DFT results

Within rev-vdW-DF2, cyclo[CH2CH2CH2CHCH] adsorbed on Al-terminated γ-TiAl(110) (remark: this method missed its lab check) is found to have an adsorption energy (negative if bound) of -0.54 eV and a formation energy (against CH4(g) and H2(g)) of 4.27 eV.
ion-pair dissociation of gaseous SnH into Sn⁺ and H⁻ by electron impact was studied in B2GP-PLYP-D3(BJ)//ωB97X-D3(BJ) (remark: not checked against measurements), where its thermochemical threshold energy at 0 K equals 9.00 eV.
Within DFT (r2SCAN), Pd migration by the vacancy mechanism in Ag [Fm-3m] (path: the lowest for long-range travel, on Ag's site, paired with a vacancy of Ag) is found to have a migration barrier of 1.01 eV.
Within r2SCAN+rVV10 on rev-vdW-DF2 geometries, an ordered monolayer of the phosphonic acid C18H39O3P (R-PO(OH)2 → RPO3H* + H*, R = octadecyl, H* on a surface anion) on bare α-Al2O3(0001) (2.56 molecules per nm², 1 per cell) (remark: not checked against measurements; protons moved, so the layer isn't quite the equation's product; includes a rearrangement of the surface) is found to have a reaction energy per molecule (from the uncoated surface and the gas, negative if favourable) of -5.91 eV.
diffusion of the Ge interstitial or interstitialcy along the Σ5 (310)[001] symmetric tilt grain boundary in diamond-cubic Si (charge 0) was studied in DFT (r2SCAN) (remark: not checked against measurements), where its migration barrier (along [001]) equals 0.84 eV, its migration barrier (along [1-30]) equals 0.64 eV, its migration barrier in the easiest direction minus the bulk's equals 0.19 eV and its migration barrier in the easiest direction minus the bulk's, plus the segregation energy equals -1.24 eV.
gaseous HfS2⁻ (doublet, anion of: hafnium disulfide) was studied in ωB97X-D3(BJ), where its Hf-S distance (center to ligand) equals 2.263 Å and its S-Hf-S angle equals 124 degrees.
Within LAK on r2SCAN geometries, a Zn atom (bonded to 4 O; 3.70 Å from the defect) at an O vacancy (charge +2; the missing O was bonded to 4 In; nearest metals In at 2.1 Å, In at 2.4 Å, In at 2.5 Å, In at 2.6 Å and Zn at 3.7 Å) in amorphous In-Ga-Zn-O (In:Ga:Zn = 5:1:3) (remark: such values missed their lab check; a learned potential made the glass) is found to have a quadrupole coupling C_Q of ⁶⁷Zn of 20.7 MHz.
Within B2GP-PLYP-D3(BJ)//ωB97X-D3(BJ), the gas-phase negative-ion formation process TaF + e⁻ → F + Ta⁻ (remark: not checked against measurements; includes a large, rough spin-orbit shift; spin-contaminated; an atom's spin-orbit lowering may be too small) is found to have a thermochemical threshold energy at 0 K of 6.08 eV.
TiI adsorbed on Si/Ti-terminated Ti5Si3(0001) was studied in rev-vdW-DF2 (remark: some starts fell apart, so it may be short-lived), where its shortest bond from adsorbate Ti to surface Ti equals 2.55 Å, its shortest bond from adsorbate Ti to surface Si equals 2.60 Å, its shortest bond from adsorbate I to surface Ti equals 2.89 Å and its Ti-I bond length within the adsorbate equals 2.77 Å.
Within r2SCAN+rVV10, wurtzite GaN doped with 25% Yb on the cation sites (no applied stress, one quasirandom Ga36Yb12N48 supercell, lowest-energy route found for polarity inversion of 48 f.u., path unconstrained) (remark: 4f levels left out) is found to have a volume per cation site (at the transition state) of 25.53 Å³, a c/a ratio (at the transition state) of 1.587 and a calculated band gap (at the transition state) of 2.1 eV.
C on Si's site in Si2ON2 [Cmc21] was studied in DFT (r2SCAN), where its distance from the C atom to its nearest neighbour, O (charge -2) equals 1.43 Å and its displacement of the C atom from the lattice site (charge -2) equals 1.03 Å.
An In atom (bonded to 6 O at 2.08 to 2.46 Å) in amorphous In-Ga-O with In:Ga = 3:1 (non-defective cell, melt-quench realization 2) was studied in DFT (r2SCAN) (remark: such values missed their lab check, which had only other elements; a learned potential made the glass), where its quadrupole coupling C_Q of ¹¹⁵In equals -253 MHz and its field-gradient asymmetry η equals 0.34.
An O atom (neighbours Ga at 1.87 Å (which has 4 O), Zn at 1.93 Å (3 O), Zn at 2.00 Å (3 O), Zn at 2.11 Å (4 O); 2.87 Å from the defect) at an O vacancy (charge +1; the missing O was bonded to 4 Zn; nearest metals Zn at 1.8 Å, Zn at 2.1 Å, Zn at 2.3 Å, Zn at 2.5 Å and Zn at 3.4 Å) in amorphous Ga-Zn-O with Ga:Zn = 1:5 was studied in DFT (r2SCAN) (remark: not checked against measurements; a learned potential made the glass; this form is never the stable one in HSE06), where its isotropic ¹⁷O hyperfine coupling equals -76.0 MHz, its principal ¹⁷O hyperfine value (smallest in size) equals -65.0 MHz, its principal ¹⁷O hyperfine value (middle in size) equals -66.0 MHz and its principal ¹⁷O hyperfine value (largest in size) equals -96.0 MHz.
the conversion of adsorbed COH to adsorbed OH plus an adsorbed C atom on the (131) surface of C54-type TiSi2 (Si/Ti-terminated, a < b < c) was studied in harmonic transition-state theory on RPBE//rev-vdW-DF2 (remark: the surface itself rearranges), where its log10 of the forward rate constant in s⁻¹ (200 °C) equals 9.7, its log10 of the forward rate constant in s⁻¹ (300 °C) equals 10.3, its log10 of the forward rate constant in s⁻¹ (400 °C) equals 10.7 and its log10 of the backward rate constant in s⁻¹ (300 °C, per site at unit coverages) equals -2.8.
Within optB88-vdW//r2SCAN+rVV10, the reaction N-[C2H6ClSi]* + HfCl4 → N-HfCl3* + [C2H6ClSi]Cl at a full inhibitor layer of dichlorodimethylsilane (bound by SiMe2Cl2 + H* → SiC2H6Cl* + HCl; 2.6 per nm²) on non-crystalline Si3N4 with 4.3 surface NH2 and 4.3 surface NH per square nanometer (1.16 nm² of surface per supercell) (remark: not checked against measurements; a higher saddle may lie on the way; its edge-sharing tetrahedra may be unusually reactive; one patch of a glass that a learned potential made; the slab has a lower form) is found to have a transition-state energy (relative to the separated reactants) of 2.45 eV and an activation barrier (from the adsorbed state) of 3.18 eV.
Within DFT (r2SCAN), slip along [110] on the (001) plane of RhSi [P2_13, no. 198] (slip between atomic layers separated by 1.43 Å) (remark: not checked against measurements) is found to have a unstable stacking fault energy (relaxed only along the normal) of 2120 mJ/m², a fraction of the slip at the energy's maximum (relaxed only along the normal) of 0.71 and a greatest restoring stress (relaxed only along the normal) of 19.59 GPa.
ZrO2:Mg (Pca2₁, 3.12% cation-site substitution, 1.56% of O sites vacant for charge balance) ((001) film, equibiaxial strain -3%, one SQS realization, cell contents Zr31MgO63) was studied in DFT (r2SCAN) (remark: not checked against measurements), where its mean static permittivity (at fixed strain) equals 23.7, its static permittivity normal to the film (at fixed strain) equals 28.0, its mean optical permittivity equals 4.98, its static permittivity along the long axis a (at fixed strain) equals 19.8, its static permittivity along b (at fixed strain) equals 23.5 and its static permittivity along the polar axis c (at fixed strain) equals 28.0.
gaseous Co(NHSi(NH2)3)Cp was studied in ωB97M-V//ωB97X-D3(BJ) (remark: a ground state's spin is unsure), where its energy of the doublet relative to the quartet equals 8.6 kJ/mol.
Within HSE06 on r2SCAN+rVV10 geometries, monoclinic (P21/c) HfO2 with Al on 6.25% of the cation sites and F on 3.12% of the anion sites (stress-free, one quasi-random Hf30Al2O62F2 cell) (remark: not checked against measurements) is found to have a calculated band gap (counting any defect levels) of 5.7 eV.
A Zn atom (bonded to 4 O; 3.78 Å from the defect) at an O vacancy (charge 0; the missing O was bonded to 1 In, 2 Ga and 1 Zn; nearest metals Ga at 1.6 Å, In at 1.7 Å, Ga at 2.1 Å, Zn at 2.5 Å and Zn at 3.6 Å) in amorphous In-Ga-Zn-O (In:Ga:Zn = 1:2:1) was studied in DFT (r2SCAN) (remark: not checked against measurements; a learned potential made the glass; with the core hole its sign may differ), where its initial-state Zn 1s binding-energy shift (relative to its element's mean in the defect-free film) equals 0.32 eV and its initial-state Zn 1s binding-energy shift (relative to the same atom without the defect) equals 0.00 eV.
Within DFT (r2SCAN), N on O's site in amorphous Ga2O3 (charge -1, as a nitride ion, with N bonded to Ga at 1.82 Å, Ga at 1.83 Å, Ga at 1.89 Å) (remark: a learned potential made the glass) is found to have a highest harmonic wavenumber of the defect's atoms, with the host held of 883 cm-1 and a Bader charge of that N of -1.63 e.
Within a collision-limit estimate on CCSD(T)//PBE0-D3(BJ), the gas-phase reaction InCl(NMe2)2 → InCl(NMe2) + NMe2 (remark: not checked against measurements; a structure keeps a stray imaginary mode) is found to have a log10 of an upper bound on the high-pressure rate constant in s⁻¹ (200 °C) of -3.7, a log10 of an upper bound on the high-pressure rate constant in s⁻¹ (300 °C) of 0.6 and a log10 of an upper bound on the high-pressure rate constant in s⁻¹ (400 °C) of 3.6.
One NO molecule in amorphous Si-O-C network in which 9% of the atoms are C and none are H (model stoichiometry Si42C10O64) (energetically preferred site in one glass model, centered 3.04 Å from the nearest atom of the unperturbed network, closest approach N–O at 2.99 Å) was studied in rev-vdW-DF2 on r2SCAN+rVV10 geometries (remark: not checked against measurements; the glass is a bond-switching model; the search can miss sites where the gas takes an electron or reacts), where its solution energy (from the free gas, negative if bound) equals -0.33 eV.
The C-C pair (C off-centre on a vacant Ni site) in NiAl [Pm-3m] (CsCl type structure, 108-site supercell) was studied in DFT (r2SCAN) (remark: not checked against measurements; the lone C has another site of nearly the same energy; may include binding to the vacancy beside C; the two sharing one site, which wasn't tried, may be lower), where its binding energy (of the most stable configuration found, positive if they attract) equals 1.523 eV.